{"compound": "PtTeCl2", "space_group": "No. 11", "method": "HSE06 hybrid DFT", "computed band gap [eV]": 2.11}